Simulation summary

compound, space group, case, functional, remark, result
Tc5Si3, I4/mcm, -, "r2SCAN, intrinsic part, bands filled at 300 K", -, collinear spin Hall conductivity from r2SCAN with spins parallel to the spin current 1 ħ/e S/cm; r2SCAN SHC -12 ħ/e S/cm
TiW3, "Fm-3m, no. 225", (2 1 0) facet, r²SCAN, -, WF 4.1 eV
Ti5Te4, "I4/m, no. 87", -, GGA-PBEsol, -, formation enthalpy -0.7 eV per atom
Cu2CdSiSe2S2, Pmn21, -, HSE, -, calculated min. direct gap 1.84 eV; crystallographic density Dx 4.82 g cm⁻³; energy relative to the most stable decomposition products 11 meV/atom
Ti4PbC3, "P63/mmc, no. 194", -, r²SCAN, -, bulk modulus K 175 GPa
Ba6PtAu, "P-31c, no. 163", -, r²SCAN, -, magnetic moment 0.1 μ_B/atom
CaNb2O4, "Pbcm, no. 57", -, r²SCAN, -, crystallographic density Dx 5.47 g cm⁻³; energy relative to the most stable decomposition products 17 meV/atom; cohesion energy 6.65 eV per atom
Y2BiO2, "I4/mmm, no. 139", -, r2SCAN+rVV10, -, photon-energy span of the optically clear window above the lowest-lying plasmon mode 0.41 eV; width of the spectral range with hyperbolic behavior 1.97 eV; metric chroma (C*) 48; lightness L* 70; a* (redness/greenness) 25; CIE b* 41
SrNiSi, "P-6m2, no. 187", -, r²SCAN, -, formation enthalpy -0.4 eV per atom
half-Heusler ZrIrSb, -, -, r²SCAN, -, rigidity modulus 77 GPa; Young's modulus (Y) 199 GPa
DyHCl2, "P63/mmc, no. 194", -, G0W0 with the Bethe-Salpeter equation (from r2SCAN), 4f levels left out, calculated optical band gap (G0W0-BSE) 5.96 eV; lowest zero-momentum exciton energy EX (G0W0/BSE) 5.96 eV; calculated exciton binding energy included in the optical gap 0.64 eV
half-Heusler YNiBi, F-43m, -, r²SCAN, -, magnetic moment 0.0 μ_B/atom